Simulation summary

| compound | symmetry | theory | result |
|---|---|---|---|
| La2Li2Si3 | No. 63 | time-dependent r²SCAN | main EELS peak energy (TDDFT) 14.3 eV |
| HfNTa(001) | No. 129 | r2SCAN | specific surface energy 1.89 J/m² |